Relaxed structures from a DFT study of an In vacancy near the interface of pseudomorphic In0.5Ga0.5As on InP(001)

They can include metastable forms and reference structures, such as a clean host or a free molecule. Learned potentials proposed many of the starting structures, and made any amorphous part.

A periodic cell (As56Ga24In71P40, net moment 1 μB), relaxed in HSE06:
191
Lattice="11.8138 0 0 0 11.8138 0 0 0 35.5036" pbc="T T T"
As 4.343 1.572 0.768
As 10.245 1.565 0.779
As 7.406 4.344 0.768
As 1.497 4.356 0.776
As 4.345 7.479 0.778
As 10.254 7.472 0.767
As 1.5 10.254 0.768
As 7.406 10.254 0.777
In 5.863 0.003 2.219
Ga 2.921 2.966 2.246
In 5.872 5.904 2.217
In 11.773 5.914 2.23
Ga 8.825 8.853 2.246
In 11.774 11.806 2.219
Ga 8.811 2.951 2.255
Ga 2.915 8.871 2.254
As 1.552 1.475 3.69
As 7.437 1.471 3.72
As 4.275 4.452 3.715
As 10.161 4.45 3.708
As 1.557 7.383 3.716
As 7.465 7.366 3.706
As 10.178 10.337 3.709
As 4.262 10.368 3.717
Ga 2.897 0.033 5.187
In 5.844 2.96 5.209
In 11.768 2.961 5.15
Ga 2.92 5.925 5.191
Ga 8.797 5.896 5.202
In 5.859 8.855 5.156
In 11.768 8.857 5.196
Ga 8.798 11.797 5.164
As 10.167 1.47 6.604
As 1.536 4.442 6.631
As 7.436 10.331 6.641
As 4.219 1.509 6.702
As 7.422 4.445 6.704
As 10.187 7.343 6.667
As 4.283 7.397 6.663
As 1.534 10.383 6.655
In 5.838 0.001 8.107
In 11.713 0.011 8.12
Ga 8.798 2.899 8.088
Ga 8.798 8.829 8.089
Ga 2.911 8.901 8.098
Ga 2.856 3.026 8.179
In 5.795 5.899 8.211
In 11.802 5.89 8.158
As 7.409 1.494 9.573
As 10.24 4.291 9.607
As 1.547 7.445 9.557
As 7.491 7.352 9.596
As 10.158 10.304 9.55
As 4.243 10.381 9.598
As 1.384 1.569 9.666
As 4.138 4.485 9.72
In 5.903 8.894 11.033
In 11.744 8.851 11.049
Ga 8.813 11.809 10.962
Ga 2.873 0.051 11.102
In 5.833 2.992 11.063
As 11.779 3.051 11.132
Ga 8.916 5.905 11.087
Ga 2.697 5.987 11.234
As 10.274 1.502 12.345
As 4.224 1.551 12.547
As 7.496 4.436 12.488
As 4.336 7.402 12.498
As 1.575 10.311 12.504
As 7.534 10.344 12.496
As 10.427 7.188 12.563
In 0.758 5.472 13.467
In 0.043 0.037 13.943
Ga 8.971 3.026 13.908
Ga 8.965 8.778 13.893
In 5.916 0.038 13.965
Ga 2.827 3.042 14.05
In 5.925 5.924 13.974
Ga 2.998 8.857 13.974
As 10.487 4.495 15.192
As 1.624 7.303 15.308
As 7.589 1.519 15.353
As 4.351 4.419 15.438
As 7.564 7.4 15.395
As 4.365 10.322 15.422
As 10.256 10.316 15.359
As 1.599 1.469 15.485
Ga 9.016 5.881 16.723
Ga 2.996 5.939 16.85
In 0.049 8.8 16.806
Ga 8.901 11.807 16.822
In 5.987 2.944 16.89
In 11.797 2.984 16.886
In 5.969 8.852 16.904
Ga 3.001 11.779 16.882
As 4.421 1.388 18.323
As 10.304 1.378 18.321
As 1.577 4.519 18.317
As 7.557 4.533 18.265
As 4.425 7.293 18.34
As 10.328 7.282 18.295
As 1.565 10.365 18.305
As 7.493 10.434 18.326
In 8.893 2.947 19.882
In 2.991 2.956 19.878
In 0.044 5.901 19.919
In 5.986 5.888 19.896
In 2.992 8.843 19.9
In 8.909 8.847 19.869
In 0.041 11.789 19.901
In 5.945 11.811 19.934
P 1.504 1.483 21.365
P 7.41 1.497 21.389
P 4.49 4.41 21.366
P 10.377 4.408 21.378
P 1.502 7.393 21.393
P 7.422 7.398 21.375
P 4.469 10.315 21.387
P 10.379 10.309 21.376
In 2.994 5.894 22.837
In 8.893 5.899 22.844
In 2.979 11.81 22.844
In 8.892 11.804 22.84
In 0.031 2.941 22.867
In 5.933 2.949 22.882
In 5.94 8.849 22.874
In 0.028 8.854 22.881
P 4.446 1.468 24.34
P 10.357 1.467 24.335
P 1.509 4.428 24.33
P 7.412 4.436 24.34
P 4.451 7.373 24.337
P 10.355 7.374 24.341
P 1.504 10.342 24.34
P 7.412 10.339 24.336
In 2.969 2.947 25.818
In 8.878 2.947 25.814
In 0.022 5.897 25.811
In 5.925 5.901 25.818
In 2.971 8.854 25.814
In 8.877 8.854 25.817
In 0.016 11.808 25.817
In 5.924 11.806 25.813
P 1.485 1.475 27.296
P 7.392 1.475 27.293
P 4.441 4.429 27.295
P 10.35 4.429 27.292
P 1.486 7.381 27.292
P 7.393 7.382 27.296
P 4.441 10.336 27.294
P 10.348 10.336 27.295
In 0.003 2.949 28.772
In 5.911 2.948 28.772
In 2.958 5.903 28.773
In 8.866 5.901 28.771
In 0.004 8.854 28.771
In 5.91 8.856 28.772
In 2.957 11.809 28.773
In 8.863 11.809 28.772
P 10.328 1.484 30.25
P 4.421 1.484 30.252
P 1.478 4.424 30.25
P 7.386 4.423 30.25
P 4.422 7.391 30.251
P 10.329 7.39 30.251
P 1.478 10.331 30.25
P 7.385 10.33 30.251
In 8.851 2.95 31.746
In 2.942 2.952 31.748
In 5.897 5.904 31.711
In 11.804 5.902 31.711
In 2.945 8.858 31.746
In 8.85 8.857 31.746
In 5.897 11.81 31.71
In 11.803 11.811 31.711
P 1.451 1.46 33.211
P 7.361 1.456 33.208
P 10.327 4.45 33.21
P 4.418 4.455 33.21
P 1.455 7.365 33.207
P 7.361 7.365 33.211
P 4.42 10.36 33.21
P 10.325 10.36 33.209
In 2.929 0.001 34.71
In 5.883 2.951 34.662
In 11.789 2.951 34.675
In 2.93 5.91 34.714
In 8.838 5.902 34.71
In 5.884 8.858 34.669
In 11.791 8.858 34.663
In 8.835 11.81 34.713

A periodic cell (As56Ga24In71P40, charge -1, net moment 2 μB), relaxed in HSE06:
191
Lattice="11.8138 0 0 0 11.8138 0 0 0 35.5036" pbc="T T T"
As 4.374 1.569 0.766
As 10.281 1.561 0.773
As 7.436 4.344 0.766
As 1.528 4.352 0.773
As 4.374 7.473 0.772
As 10.282 7.475 0.766
As 1.528 10.252 0.766
As 7.436 10.253 0.772
In 5.903 0.007 2.224
In -0.001 5.92 2.229
In 5.906 5.906 2.224
In 11.811 11.807 2.229
Ga 2.951 2.956 2.253
Ga 8.859 2.957 2.253
Ga 2.948 8.865 2.254
Ga 8.861 8.862 2.254
As 1.591 1.466 3.701
As 7.503 1.465 3.707
As 4.307 4.449 3.707
As 10.218 4.448 3.701
As 1.59 7.387 3.718
As 7.508 7.367 3.704
As 10.22 10.34 3.717
As 4.301 10.36 3.704
Ga 2.941 0.006 5.197
Ga 8.864 0 5.194
In 5.905 2.957 5.179
In 11.812 2.957 5.175
Ga 2.946 5.914 5.194
Ga 8.869 5.907 5.196
In 5.905 8.864 5.158
In 11.812 8.864 5.22
As 4.309 1.477 6.649
As 10.224 1.484 6.647
As 1.586 4.429 6.647
As 7.501 4.436 6.649
As 4.315 7.398 6.636
As 7.495 10.329 6.635
As 10.243 7.343 6.687
As 1.566 10.385 6.688
Ga 8.854 2.941 8.137
Ga 2.955 2.972 8.137
In 5.907 5.919 8.114
Ga 2.933 8.862 8.115
Ga 8.877 8.865 8.115
In 5.903 11.808 8.114
In 11.804 0.079 8.212
In 0.006 5.835 8.21
As 7.486 1.462 9.569
As 4.324 4.451 9.569
As 1.606 7.374 9.589
As 7.51 7.386 9.566
As 4.299 10.341 9.566
As 10.203 10.353 9.589
As 1.575 1.596 9.68
As 10.233 4.321 9.677
In 5.905 2.956 11.024
In 5.904 8.864 11.044
In 11.811 8.863 11.026
Ga 2.95 0.031 11.054
Ga 8.911 0.08 11.099
Ga 2.898 5.832 11.098
Ga 8.858 5.883 11.055
As 10.388 1.731 12.183
As 1.422 4.181 12.183
As 4.342 1.469 12.507
As 7.468 4.443 12.508
As 4.303 7.372 12.479
As 10.247 7.353 12.491
As 1.562 10.374 12.491
As 7.506 10.354 12.479
In 11.74 0.155 13.822
Ga 8.93 2.898 13.814
Ga 2.879 3.013 13.814
In 0.067 5.757 13.822
Ga 2.933 8.862 13.912
Ga 8.875 8.864 13.913
In 5.887 5.921 13.983
In 5.921 11.804 13.983
As 1.571 7.356 15.338
As 10.238 10.369 15.339
As 1.589 1.52 15.357
As 7.533 1.516 15.377
As 4.275 4.396 15.377
As 10.219 4.391 15.357
As 7.51 7.42 15.406
As 4.299 10.305 15.406
Ga 2.93 0.014 16.804
Ga 8.866 0.004 16.812
Ga 2.942 5.907 16.812
Ga 8.879 5.898 16.804
In 11.811 8.863 16.817
In 5.904 2.956 16.853
In 11.811 2.956 16.863
In 5.904 8.863 16.9
As 4.363 1.388 18.303
As 10.278 1.387 18.317
As 1.531 4.525 18.317
As 7.445 4.524 18.303
As 4.359 7.286 18.32
As 10.28 7.306 18.296
As 1.529 10.419 18.295
As 7.45 10.44 18.32
In 5.901 0.009 19.91
In 2.952 2.956 19.864
In 8.857 2.955 19.864
In 5.908 5.903 19.91
In 11.81 5.92 19.905
In 2.947 8.865 19.867
In 8.862 8.86 19.867
In 11.812 11.806 19.905
P 1.469 1.495 21.371
P 7.374 1.502 21.378
P 4.435 4.41 21.378
P 10.34 4.417 21.371
P 1.467 7.409 21.38
P 7.376 7.405 21.375
P 4.432 10.321 21.375
P 10.341 10.317 21.38
In 2.95 0.003 22.833
In 8.857 0.003 22.831
In 2.951 5.91 22.832
In 8.858 5.909 22.833
In 5.904 2.956 22.872
In 11.811 2.956 22.861
In 5.904 8.863 22.866
In 11.811 8.863 22.873
P 4.422 1.472 24.336
P 10.33 1.474 24.331
P 1.479 4.438 24.331
P 7.386 4.44 24.336
P 4.423 7.38 24.334
P 10.329 7.378 24.337
P 1.48 10.347 24.337
P 7.386 10.346 24.334
In 5.904 0.002 25.81
In 11.811 0.004 25.809
In 2.95 2.956 25.809
In 8.859 2.956 25.809
In 5.904 5.91 25.81
In 11.812 5.908 25.809
In 2.951 8.863 25.81
In 8.857 8.863 25.81
P 1.473 1.48 27.291
P 7.38 1.479 27.291
P 4.428 4.433 27.291
P 10.336 4.433 27.291
P 1.473 7.386 27.29
P 7.38 7.386 27.291
P 4.429 10.34 27.291
P 10.336 10.34 27.29
In 2.951 0.003 28.769
In 8.858 0.003 28.769
In 5.904 2.956 28.768
In 11.811 2.956 28.768
In 2.951 5.91 28.769
In 8.858 5.91 28.769
In 5.904 8.863 28.768
In 11.811 8.863 28.768
P 4.423 1.487 30.247
P 10.33 1.487 30.247
P 1.479 4.426 30.247
P 7.386 4.426 30.247
P 4.423 7.393 30.247
P 10.33 7.393 30.247
P 1.479 10.334 30.247
P 7.386 10.333 30.247
In 5.904 0.002 31.709
In 11.811 0.004 31.71
In 2.951 2.957 31.746
In 8.858 2.956 31.746
In 5.905 5.91 31.709
In 11.811 5.908 31.71
In 2.951 8.864 31.745
In 8.858 8.863 31.745
P 1.468 1.461 33.207
P 7.376 1.458 33.205
P 4.433 4.455 33.205
P 10.341 4.452 33.207
P 1.469 7.365 33.204
P 7.375 7.366 33.206
P 4.434 10.36 33.206
P 10.34 10.361 33.204
In 2.951 0.003 34.714
In 8.858 0.003 34.714
In 5.905 2.956 34.665
In 11.812 2.957 34.674
In 2.952 5.91 34.714
In 8.858 5.91 34.714
In 5.905 8.863 34.67
In 11.812 8.863 34.664

A periodic cell (As56Ga24In71P40, charge -1), relaxed in HSE06:
191
Lattice="11.8138 0 0 0 11.8138 0 0 0 35.5036" pbc="T T T"
As 4.369 1.567 0.764
As 10.277 1.56 0.769
As 1.522 4.348 0.769
As 7.431 4.342 0.764
As 4.369 7.471 0.767
As 10.277 7.472 0.764
As 1.523 10.25 0.764
As 7.43 10.251 0.767
In 5.9 0.004 2.219
In 5.9 5.904 2.219
In 11.808 5.915 2.227
Ga 2.944 8.861 2.25
Ga 8.856 8.861 2.25
In 11.806 11.807 2.227
Ga 2.946 2.955 2.252
Ga 8.854 2.954 2.252
As 1.587 1.462 3.7
As 7.5 1.46 3.702
As 4.301 4.449 3.702
As 10.213 4.447 3.7
As 1.587 7.382 3.711
As 7.499 7.369 3.698
As 10.213 10.341 3.711
As 4.301 10.354 3.697
Ga 8.862 0 5.194
In 5.9 2.954 5.17
In 11.807 2.954 5.176
Ga 2.938 5.909 5.194
Ga 8.859 5.91 5.193
In 5.9 8.861 5.161
In 11.807 8.861 5.209
Ga 2.941 11.812 5.193
As 4.311 1.471 6.64
As 10.219 1.478 6.645
As 1.581 4.432 6.645
As 7.488 4.438 6.639
As 4.31 7.396 6.637
As 7.49 10.327 6.637
As 10.233 7.353 6.677
As 1.567 10.37 6.677
Ga 2.928 2.94 8.137
Ga 8.872 2.971 8.137
In 5.9 5.911 8.12
Ga 2.922 8.852 8.125
Ga 8.878 8.871 8.124
In 5.9 11.813 8.12
In 0.022 0.097 8.206
In 11.777 5.813 8.207
As 7.493 1.471 9.56
As 4.307 4.439 9.56
As 1.585 7.353 9.581
As 7.514 7.374 9.568
As 4.285 10.351 9.568
As 10.215 10.371 9.58
As 1.509 1.66 9.703
As 10.291 4.249 9.704
In 5.901 2.954 11.018
Ga 8.888 5.839 11.049
In 11.807 8.862 11.016
Ga 2.911 0.072 11.051
Ga 8.93 0.105 11.101
Ga 2.871 5.804 11.101
In 5.9 8.863 11.052
As 10.419 1.756 12.191
As 1.383 4.152 12.191
As 4.326 1.482 12.508
As 7.476 4.426 12.508
As 10.245 7.346 12.482
As 4.289 7.362 12.468
As 1.555 10.377 12.483
As 7.512 10.36 12.468
In 11.733 0.146 13.841
Ga 8.933 2.865 13.834
Ga 2.868 3.043 13.834
In 0.065 5.761 13.839
Ga 2.93 8.861 13.917
Ga 8.87 8.861 13.917
In 5.888 5.918 13.975
In 5.913 11.804 13.976
As 1.567 7.358 15.348
As 10.234 10.362 15.349
As 1.588 1.517 15.363
As 7.519 1.505 15.39
As 4.281 4.402 15.389
As 10.212 4.39 15.363
As 7.505 7.415 15.404
As 4.295 10.307 15.404
Ga 2.925 0.012 16.815
Ga 2.941 5.911 16.823
Ga 8.874 5.895 16.815
In 11.807 8.86 16.831
Ga 8.858 11.81 16.824
In 5.9 2.953 16.865
In 11.807 2.953 16.869
In 5.9 8.86 16.9
As 4.359 1.386 18.312
As 10.272 1.384 18.322
As 1.527 4.523 18.321
As 7.44 4.522 18.312
As 4.357 7.289 18.327
As 10.275 7.304 18.304
As 1.525 10.417 18.304
As 7.442 10.432 18.328
In 5.895 0.005 19.919
In 2.947 2.955 19.872
In 8.852 2.952 19.872
In 5.904 5.903 19.919
In 11.807 5.915 19.913
In 2.942 8.864 19.877
In 8.857 8.857 19.877
In 11.806 11.806 19.913
P 1.464 1.493 21.378
P 7.37 1.498 21.384
P 4.43 4.409 21.384
P 10.335 4.414 21.378
P 1.463 7.406 21.386
P 7.372 7.402 21.383
P 4.428 10.319 21.383
P 10.337 10.315 21.386
In 2.945 0.002 22.84
In 8.853 0 22.839
In 2.947 5.907 22.838
In 8.854 5.905 22.84
In 5.9 2.954 22.878
In 11.807 2.954 22.868
In 5.9 8.861 22.874
In 11.807 8.861 22.879
P 4.418 1.47 24.341
P 10.325 1.472 24.336
P 1.474 4.436 24.337
P 7.382 4.437 24.341
P 4.418 7.377 24.339
P 10.324 7.376 24.341
P 1.475 10.345 24.341
P 7.381 10.344 24.339
In 5.9 0 25.815
In 11.806 0.002 25.814
In 2.945 2.954 25.814
In 8.854 2.953 25.814
In 5.9 5.908 25.815
In 11.807 5.906 25.814
In 2.947 8.861 25.814
In 8.853 8.861 25.815
P 1.468 1.477 27.294
P 7.376 1.477 27.293
P 4.424 4.431 27.293
P 10.332 4.43 27.294
P 1.468 7.383 27.293
P 7.375 7.384 27.294
P 4.425 10.337 27.294
P 10.331 10.338 27.293
In 2.946 0.001 28.771
In 8.853 0 28.772
In 5.9 2.954 28.77
In 11.807 2.954 28.771
In 2.946 5.907 28.772
In 8.854 5.907 28.771
In 5.9 8.861 28.771
In 11.807 8.861 28.771
P 4.418 1.484 30.248
P 10.325 1.484 30.248
P 1.475 4.424 30.248
P 7.382 4.423 30.248
P 4.418 7.391 30.248
P 10.325 7.391 30.248
P 1.474 10.331 30.248
P 7.382 10.33 30.248
In 5.9 0 31.71
In 11.807 0.001 31.711
In 2.946 2.954 31.746
In 8.854 2.954 31.747
In 5.9 5.907 31.71
In 11.807 5.907 31.711
In 2.946 8.861 31.746
In 8.853 8.861 31.746
P 1.463 1.458 33.206
P 7.371 1.456 33.204
P 4.429 4.452 33.204
P 10.336 4.45 33.206
P 1.464 7.363 33.204
P 7.371 7.363 33.204
P 4.429 10.359 33.205
P 10.335 10.359 33.203
In 2.946 0.001 34.713
In 8.853 0.001 34.713
In 5.9 2.954 34.664
In 11.807 2.954 34.671
In 2.946 5.907 34.713
In 8.853 5.907 34.713
In 5.9 8.861 34.667
In 11.807 8.861 34.664

A periodic cell (As56Ga24In71P40, charge -2, net moment 1 μB), relaxed in HSE06:
191
Lattice="11.8138 0 0 0 11.8138 0 0 0 35.5036" pbc="T T T"
As 4.367 1.58 0.766
As 10.274 1.577 0.77
As 1.519 4.364 0.771
As 7.428 4.359 0.768
As 4.365 7.486 0.769
As 10.274 7.487 0.767
As 1.52 10.266 0.767
As 7.426 10.269 0.768
In 5.898 0.021 2.234
In 11.804 0.013 2.235
In 5.895 5.921 2.231
In 11.803 5.93 2.239
Ga 2.943 2.97 2.258
Ga 8.854 2.975 2.261
Ga 2.941 8.878 2.26
Ga 8.852 8.882 2.257
As 1.588 1.48 3.702
As 7.495 1.485 3.706
As 4.292 4.463 3.705
As 10.211 4.46 3.709
As 1.581 7.402 3.715
As 7.495 7.39 3.695
As 4.295 10.372 3.705
As 10.207 10.367 3.712
Ga 2.937 0.019 5.207
Ga 8.861 0.033 5.207
In 5.896 2.978 5.184
In 11.813 2.968 5.193
Ga 2.927 5.923 5.205
Ga 8.851 5.934 5.197
In 5.899 8.88 5.173
In 11.802 8.888 5.213
As 7.487 4.457 6.636
As 4.301 7.411 6.636
As 7.482 10.362 6.637
As 4.306 1.493 6.654
As 10.203 1.521 6.66
As 1.558 4.468 6.663
As 10.228 7.382 6.661
As 1.559 10.395 6.687
In 5.91 0.028 8.144
Ga 2.945 2.998 8.131
In 5.902 5.934 8.115
Ga 2.916 8.863 8.129
Ga 8.862 8.884 8.108
In 11.782 0.09 8.202
Ga 8.903 3.068 8.178
In 11.705 5.83 8.227
As 7.531 1.49 9.563
As 4.33 4.449 9.575
As 1.583 7.35 9.567
As 7.511 7.395 9.561
As 4.298 10.347 9.57
As 10.207 10.351 9.595
As 1.596 1.568 9.659
As 10.382 4.207 9.767
Ga 8.928 5.824 10.936
In 5.926 2.947 11.025
In 0.008 8.85 11.027
In 5.908 8.856 11.042
Ga 2.954 0.02 11.077
Ga 8.939 0.094 11.117
Ga 2.874 5.813 11.096
As 10.453 1.692 12.233
As 1.417 4.141 12.196
As 4.352 1.466 12.515
As 7.516 4.438 12.478
As 4.307 7.348 12.471
As 10.241 7.324 12.463
As 7.519 10.345 12.476
As 1.567 10.354 12.511
Ga 8.953 2.868 13.802
Ga 2.885 3.01 13.824
In 0.071 5.743 13.801
In 11.721 0.101 13.864
Ga 2.947 8.837 13.91
Ga 8.885 8.833 13.897
In 5.913 5.888 13.951
In 5.932 11.789 13.978
As 1.576 7.332 15.34
As 1.601 1.49 15.364
As 7.544 1.5 15.381
As 4.299 4.38 15.381
As 10.228 4.377 15.357
As 7.515 7.394 15.4
As 4.309 10.289 15.409
As 10.237 10.314 15.372
Ga 2.956 5.889 16.805
Ga 8.887 5.877 16.798
In 0.01 8.825 16.83
Ga 2.94 11.812 16.806
Ga 8.87 11.795 16.811
In 0.009 2.937 16.852
In 5.916 2.935 16.854
In 5.915 8.842 16.89
As 4.373 1.371 18.313
As 10.285 1.371 18.317
As 1.541 4.508 18.317
As 7.453 4.507 18.309
As 4.367 7.272 18.323
As 10.284 7.279 18.31
As 1.537 10.4 18.302
As 7.453 10.419 18.327
In 2.959 2.942 19.863
In 8.866 2.938 19.862
In 0.006 5.896 19.907
In 5.915 5.889 19.907
In 2.955 8.85 19.866
In 8.87 8.844 19.866
In 0.005 11.792 19.901
In 5.908 11.805 19.913
P 1.474 1.482 21.376
P 7.381 1.489 21.384
P 4.44 4.399 21.383
P 10.345 4.4 21.38
P 1.473 7.395 21.384
P 7.381 7.392 21.381
P 4.437 10.307 21.384
P 10.347 10.305 21.384
In 2.957 5.898 22.833
In 8.864 5.897 22.833
In 2.955 11.806 22.834
In 8.864 11.805 22.832
In 0.004 2.942 22.864
In 5.91 2.945 22.872
In 0.003 8.852 22.872
In 5.91 8.851 22.868
P 4.425 1.464 24.34
P 10.333 1.464 24.338
P 1.482 4.43 24.337
P 7.39 4.432 24.34
P 4.426 7.371 24.339
P 10.332 7.37 24.34
P 1.482 10.339 24.341
P 7.389 10.338 24.338
In 8.862 2.949 25.811
In 2.954 2.95 25.811
In 0.001 5.902 25.811
In 5.908 5.903 25.812
In 2.955 8.857 25.812
In 8.861 8.857 25.811
In 0 11.811 25.812
In 5.908 11.81 25.812
P 1.474 1.476 27.294
P 7.381 1.476 27.294
P 4.429 4.43 27.294
P 10.337 4.429 27.294
P 1.473 7.382 27.293
P 7.38 7.383 27.294
P 4.43 10.337 27.294
P 10.336 10.337 27.294
In 2.952 0.002 28.772
In 8.859 0.002 28.772
In -0.001 2.955 28.772
In 5.906 2.955 28.771
In 2.952 5.908 28.772
In 8.859 5.908 28.772
In 5.906 8.862 28.772
In 11.812 8.861 28.771
P 4.421 1.488 30.249
P 10.328 1.489 30.249
P 1.477 4.428 30.249
P 7.384 4.428 30.248
P 4.421 7.395 30.248
P 10.328 7.395 30.249
P 1.477 10.335 30.249
P 7.384 10.335 30.248
In 5.903 0.006 31.714
In 11.81 0.007 31.715
In 8.857 2.961 31.75
In 5.903 5.914 31.714
In 11.81 5.913 31.714
In 2.95 8.867 31.749
In 2.95 2.96 31.75
In 8.857 8.867 31.75
P 1.464 1.467 33.207
P 7.372 1.466 33.204
P 4.429 4.461 33.205
P 10.336 4.461 33.206
P 1.465 7.372 33.204
P 7.371 7.373 33.206
P 4.429 10.367 33.205
P 10.336 10.368 33.205
In 2.947 0.012 34.719
In 8.854 0.013 34.719
In 5.902 2.965 34.672
In 11.807 2.966 34.676
In 2.946 5.918 34.719
In 8.854 5.92 34.72
In 5.9 8.872 34.674
In 11.808 8.871 34.672

A periodic cell (As56Ga24In71P40, charge -3), relaxed in HSE06:
191
Lattice="11.8138 0 0 0 11.8138 0 0 0 35.5036" pbc="T T T"
As 4.377 1.562 0.769
As 10.285 1.561 0.771
As 1.527 4.346 0.771
As 7.435 4.345 0.769
As 4.375 7.466 0.767
As 10.283 7.471 0.769
As 1.529 10.249 0.769
As 7.437 10.254 0.767
In 5.912 0.004 2.244
In 5.901 5.903 2.244
In 11.81 5.909 2.248
In 0.002 11.812 2.248
Ga 2.949 2.949 2.268
Ga 8.863 2.958 2.268
Ga 2.95 8.853 2.265
Ga 8.862 8.868 2.266
As 1.595 1.464 3.712
As 7.512 1.469 3.709
As 4.301 4.439 3.708
As 10.217 4.442 3.712
As 1.593 7.373 3.715
As 7.504 7.374 3.697
As 4.308 10.346 3.697
As 10.219 10.348 3.716
Ga 8.886 0.024 5.223
In -0.001 2.953 5.216
In 5.906 2.954 5.197
Ga 2.927 5.884 5.223
Ga 8.857 5.917 5.211
In -0.001 8.86 5.218
In 5.906 8.861 5.186
Ga 2.956 11.804 5.211
As 4.316 1.47 6.645
As 7.496 4.437 6.645
As 4.312 7.376 6.634
As 7.5 10.345 6.634
As 10.234 1.486 6.688
As 1.578 4.421 6.687
As 10.241 7.358 6.669
As 1.572 10.362 6.669
In 5.916 0.007 8.137
In 5.897 5.9 8.137
Ga 2.933 8.843 8.117
Ga 8.88 8.878 8.117
In 0.092 0.11 8.238
Ga 2.889 2.857 8.19
Ga 8.924 3.051 8.19
In 11.722 5.798 8.238
As 7.52 1.491 9.563
As 4.293 4.416 9.563
As 1.58 7.352 9.567
As 7.506 7.395 9.558
As 4.307 10.326 9.558
As 10.233 10.37 9.566
As 1.439 1.696 9.799
As 10.373 4.211 9.799
Ga 2.894 0.07 10.926
Ga 8.919 5.838 10.926
In 5.907 2.954 11.028
In 0 8.861 11.027
In 5.907 8.861 11.033
Ga 8.953 0.101 11.095
Ga 2.861 5.807 11.096
As 10.445 1.717 12.235
As 1.369 4.192 12.236
As 4.308 1.459 12.475
As 7.505 4.449 12.475
As 10.229 7.341 12.47
As 4.3 7.356 12.466
As 1.584 10.38 12.47
As 7.514 10.366 12.465
In 11.733 0.108 13.83
Ga 8.944 2.885 13.796
Ga 2.87 3.024 13.796
In 0.081 5.801 13.83
In 5.911 0.008 13.942
In 5.903 5.9 13.942
Ga 2.939 8.867 13.884
Ga 8.875 8.856 13.884
As 1.595 1.504 15.357
As 7.528 1.516 15.374
As 4.286 4.392 15.374
As 10.219 4.405 15.357
As 1.581 7.384 15.362
As 7.507 7.411 15.396
As 4.306 10.312 15.396
As 10.233 10.338 15.361
Ga 2.936 0.015 16.793
Ga 8.861 0 16.795
In 0 2.954 16.834
In 5.907 2.954 16.844
Ga 2.953 5.909 16.795
Ga 8.878 5.893 16.793
In 0 8.861 16.833
In 5.907 8.861 16.874
As 4.369 1.387 18.312
As 10.279 1.387 18.311
As 1.535 4.521 18.311
As 7.445 4.522 18.311
As 4.365 7.289 18.322
As 10.278 7.297 18.309
As 1.535 10.426 18.309
As 7.449 10.434 18.322
In 5.904 0.004 19.904
In 2.953 2.956 19.854
In 8.861 2.952 19.854
In 0.001 5.909 19.898
In 5.909 5.904 19.904
In 2.95 8.864 19.859
In 8.863 8.858 19.859
In 11.812 11.813 19.898
P 1.471 1.497 21.379
P 7.378 1.499 21.384
P 4.435 4.409 21.384
P 10.343 4.411 21.379
P 1.47 7.405 21.384
P 7.378 7.404 21.384
P 4.435 10.318 21.384
P 10.343 10.317 21.384
In 2.952 0.002 22.829
In 8.86 0 22.829
In 2.953 5.907 22.829
In 8.861 5.906 22.829
In 0 2.954 22.862
In 5.907 2.954 22.867
In 0 8.861 22.867
In 5.907 8.861 22.866
P 4.424 1.47 24.34
P 10.332 1.471 24.339
P 1.481 4.437 24.339
P 7.389 4.438 24.34
P 4.425 7.377 24.34
P 10.331 7.377 24.34
P 1.482 10.345 24.34
P 7.388 10.344 24.34
In -0.001 0.001 25.811
In 5.906 0 25.811
In 2.953 2.954 25.81
In 8.86 2.953 25.81
In 0 5.907 25.811
In 5.907 5.907 25.811
In 2.953 8.861 25.81
In 8.86 8.86 25.81
P 1.475 1.477 27.294
P 7.382 1.477 27.294
P 4.431 4.43 27.294
P 10.338 4.43 27.294
P 1.475 7.384 27.294
P 7.382 7.384 27.294
P 4.431 10.337 27.294
P 10.338 10.338 27.294
In 2.953 0 28.773
In 8.86 0 28.774
In -0.001 2.953 28.773
In 5.906 2.953 28.773
In 2.953 5.907 28.774
In 8.86 5.907 28.773
In -0.001 8.86 28.773
In 5.906 8.86 28.773
P 4.425 1.483 30.248
P 10.332 1.484 30.249
P 1.481 4.423 30.249
P 7.388 4.424 30.248
P 4.425 7.39 30.248
P 10.332 7.39 30.248
P 1.481 10.33 30.248
P 7.388 10.33 30.248
In 0 0 31.718
In 5.906 0 31.718
In 5.906 5.907 31.718
In 11.812 5.906 31.718
In 2.953 2.952 31.754
In 8.86 2.954 31.754
In 2.953 8.86 31.754
In 8.86 8.861 31.754
P 1.471 1.456 33.207
P 7.378 1.457 33.204
P 4.435 4.45 33.204
P 10.341 4.451 33.207
P 1.47 7.362 33.204
P 7.377 7.364 33.205
P 4.435 10.357 33.205
P 10.342 10.358 33.204
In 8.861 0.003 34.725
In -0.001 2.953 34.682
In 5.906 2.953 34.679
In 2.951 5.904 34.725
In 8.859 5.908 34.727
In -0.001 8.86 34.679
In 5.906 8.86 34.681
In 2.954 11.812 34.727
